Calculated properties

Compound & System & Functional & Remark & Result \\
\hline
SiO$_{2}$(101) surface in the α-cristobalite phase with a silanol number of 4.9 OH/nm² (single silanols) & etch step (*O)3SnF + HF(g) → (*O)2SnF2···*OH (HF adding across the Sn-O back bond; Sn in place of the reacting Si atom), computational cell spanning 1.63 nm² in the surface plane & r2SCAN+rVV10 & charges from the smooth valence density & net Bader charge on the Sn atom involved in the reaction at the transition state 2.62 e; net Bader charge on the O atom involved in the reaction at the transition state -1.44 e; net Bader charge on the F atom involved in the reaction at the transition state -0.73 e; net Bader charge on the H atom involved in the reaction at the transition state 0.70 e \\
β-Si$_{3}$N$_{4}$(0001) (NH$_{2}$: 6.0 nm⁻², NH: 6.0 nm⁻²) & etch step (*N)2(*NH)Sn(NH2) + HCl(g) → (*N)2(*NH)SnCl + NH3(g) (HCl replacing NH2; Sn in place of the reacting Si atom), computational cell spanning 1.50 nm² in the surface plane & r2SCAN+rVV10 & the saddle covers only a later part of the step; charges from the smooth valence density & net Bader charge on the Sn atom involved in the reaction at the transition state 2.15 e; net Bader charge on the N atom involved in the reaction at the transition state -1.30 e; net Bader charge on the Cl atom involved in the reaction at the transition state -0.65 e; net Bader charge on the H atom involved in the reaction at the transition state 0.46 e \\